Simulation summary

We ran hybrid DFT (HSE06) on SrMgSbCl (R3̄m) (carriers: holes) and found that its hole effective mass along the lightest direction (HSE06, no SOC) is 0.64 m_e, its assured m*_DOS,h (HSE06, no SOC) is 2.56 m_e, its Nv*K* for holes (HSE06 without SOC) is 4.3, its assured hole complexity factor calculated with the HSE06 hybrid functional neglecting spin–orbit coupling is 4.3 and its minimum vertical VB1–VB2 splitting near the valence band edge (HSE06, no SOC) is 0.00 eV.

When ZnAl2As2Te (Cmc21) (carriers: holes) is calculated with hybrid DFT (HSE06), the hole effective mass along the lightest direction (HSE06, no SOC) is 0.36 m_e, the non-SOC HSE06 hole mass in the direction of largest mass is 1.11 m_e, the assured m*_DOS,h (HSE06, no SOC) is 0.75 m_e, the Nv*K* for holes (HSE06 without SOC) is 1.4, the assured hole complexity factor calculated with the HSE06 hybrid functional neglecting spin–orbit coupling is 1.4 and the minimum vertical VB1–VB2 splitting near the valence band edge (HSE06, no SOC) is 0.01 eV.

We ran hybrid DFT (HSE06) on Ba₂₄AuIn₁₆P₃₁ (P1) (carriers: holes) and found that its hole effective mass along the lightest direction (HSE06, no SOC) is 0.86 m_e, its assured m*_DOS,h (HSE06, no SOC) is 2.79 m_e, its Nv*K* for holes (HSE06 without SOC) is 1.3, its assured hole complexity factor calculated with the HSE06 hybrid functional neglecting spin–orbit coupling is 1.3 and its minimum vertical VB1–VB2 splitting near the valence band edge (HSE06, no SOC) is 0.61 eV.